Calculations on LiYTe₂ (P3m1) with r²SCAN yield a ρ of 4.60 g/cm3, a decomposition energy (negative if stable) of 16 meV atom⁻¹ and an atomisation energy per atom of 4.08 eV atom⁻¹.
With r2SCAN+rVV10, we obtain for LiSr₃BeAs₃ (P2₁/m) a V/N of 24.9 A^3/atom.
With G0W0 with the Bethe-Salpeter equation (from r2SCAN), we obtain for Sc₂O₂(SO₄) (I4̄2m) a lowest zero-momentum exciton energy E_X (G0W0/BSE) of 6.53 eV and a calculated electron–hole binding energy counted in the optical gap E_opt of 0.66 eV.
Calculations on UNiBe (Pnma) with r²SCAN yield a ρ of 11.26 g/cm3, a decomposition energy (negative if stable) of 220 meV atom⁻¹, an atomisation energy per atom of 4.73 eV atom⁻¹ and a Fermi-level density of states of 0.32 per eV per atom.